{"compound": "AgGaTe2", "space_group": "I-42d", "system": "Al substituting for Ag, 25% Al", "method": "DFT (LDA)", "computed gap between filled and empty levels [eV]": 0.000}
{"compound": "Ba2ZrTiO6", "space_group": "Fm-3m", "system": "In incorporated on the Ti sublattice, 1/4 substitution", "method": "DD-r²SCANH", "computed gap between filled and empty levels [eV]": 0.000, "largest spin moment on one atom [μB]": 0.100}
{"compound": "RuAl2", "space_group": "Fddd", "system": "Pb incorporated on the Ru sublattice, 1/8 substitution", "method": "DFT-PBEsol", "computed gap between filled and empty levels [eV]": 0.000}
{"compound": "K2CdPbO4", "space_group": "P2/m", "method": "B3LYP", "computed gap between filled and empty levels [eV]": 2.452}
{"compound": "K2HgSnSe4", "space_group": "I-42m", "system": "Bi substituting for Hg, 1 in 4", "method": "DFT-HSE06", "remark": "doubtful: a missing or small moment may come from starting with too little spin, or none", "computed gap between filled and empty levels [eV]": 0.000}
{"compound": "SrTaF7", "space_group": "P21/m", "system": "Se substituting for F (site 3 of 5), 1 in 28", "method": "DD-r²SCANH", "computed gap between filled and empty levels [eV]": 5.003, "net spin moment of the cell [μB]": 1, "largest spin moment on one atom [μB]": 0.685}
{"compound": "GaAlAsSb", "space_group": "P3m1", "system": "Bi incorporated on the Sb sublattice (next to 4 Ga), 1/9 substitution", "method": "DFT-HSE06", "computed gap between filled and empty levels [eV]": 0.249}
{"compound": "In7P3As3Sb", "space_group": "Imm2", "system": "Te incorporated on the P sublattice (site 2 of 3), 1/6 substitution", "method": "DFT-HSE06", "computed gap between filled and empty levels [eV]": 0.000}
{"compound": "Zn2SiF8", "space_group": "C2/m", "system": "O incorporated on the F sublattice (2-fold site), 1/24 substitution", "method": "DD-RSH-CAM", "computed gap between filled and empty levels [eV]": 8.894, "net spin moment of the cell [μB]": 1, "largest spin moment on one atom [μB]": 0.790}
{"compound": "In5Al2Sb7", "space_group": "P1", "system": "neutral Sb on the In site (site 2 of 3), 42-site supercell", "method": "PBEsol+D3(BJ)", "computed gap between filled and empty levels [eV]": 0.051}
{"compound": "As5P", "space_group": "Aem2", "method": "DFT-r2SCAN", "computed gap between filled and empty levels [eV]": 0.000}
{"compound": "In6PAs2Sb3", "space_group": "P1", "system": "Pb incorporated on the In sublattice (site 5 of 6), 1/12 substitution", "method": "SOGGA", "computed gap between filled and empty levels [eV]": 0.000}
{"compound": "MgB4", "space_group": "Pnma", "system": "Ru substituting for Mg, 1 in 8", "method": "optB88-vdW+U", "remark": "doubtful: the moment doesn't fit the electron count, so bands are partly filled on this k-mesh", "computed gap between filled and empty levels [eV]": 0.000}
{"compound": "In3Ga4AsSb6", "space_group": "P1", "system": "neutral Ga on the In site (site 3 of 3), 28-site supercell", "method": "DFT-r2SCAN", "computed gap between filled and empty levels [eV]": 0.000}
{"compound": "InGa7As3Sb5", "space_group": "Pm", "system": "neutral As-site vacancy (site 2 of 3), 32-site supercell", "method": "DFT-HSE06", "computed gap between filled and empty levels [eV]": 0.000}
{"compound": "zincblende gallium phosphide", "space_group": "F-43m", "system": "Se incorporated on the Ga sublattice, 12.5% Se doping", "method": "DFT-HSE06", "computed gap between filled and empty levels [eV]": 0.000}
{"compound": "In2Ga6Se7S", "system": "Br incorporated on the Se sublattice (site 1 of 7) in a sheet, 1/14 substitution", "method": "DFT-HSE06", "computed gap between filled and empty levels [eV]": 0.000}
{"compound": "Ba2CaUO6", "space_group": "P2_1/c", "system": "neutral U-site vacancy, 40-site supercell", "method": "DD-r²SCANH", "computed gap between filled and empty levels [eV]": 3.801, "net spin moment of the cell [μB]": 6, "largest spin moment on one atom [μB]": 0.962}
{"compound": "Hg3SSe2", "space_group": "Cm", "system": "Cd incorporated on the Hg sublattice (next to 1 S and 3 Se), 1/18 substitution", "method": "DFT (LDA)", "computed gap between filled and empty levels [eV]": 0.000}
{"compound": "nickel manganite (NiMn2O4)", "space_group": "Imma", "system": "neutral Ni-site vacancy, 28-site supercell", "method": "BLYP", "computed gap between filled and empty levels [eV]": 0.000}
{"compound": "Ga2Al2PAs3", "space_group": "Cm", "system": "O incorporated on the As sublattice (site 4 of 4), 1/12 substitution", "method": "DFT (LDA)", "computed gap between filled and empty levels [eV]": 0.000}
{"compound": "CdO", "space_group": "I4/m", "system": "neutral Cd vacancy, 24-atom cell", "method": "DD-PBE0", "computed gap between filled and empty levels [eV]": 0.760, "net spin moment of the cell [μB]": 2, "largest spin moment on one atom [μB]": 0.701}
{"compound": "chalcopyrite silver indium selenide", "space_group": "I-42d", "system": "Co incorporated on the In sublattice, 1/8 substitution", "method": "BLYP", "remark": "doubtful: the moment doesn't fit the electron count, so bands are partly filled on this k-mesh", "computed gap between filled and empty levels [eV]": 0.000}
{"compound": "orthorhombic AgCNS", "space_group": "Pnnm", "system": "Co incorporated on the Ag sublattice, 1/8 substitution", "method": "DFT-PBEsol", "computed gap between filled and empty levels [eV]": 0.206}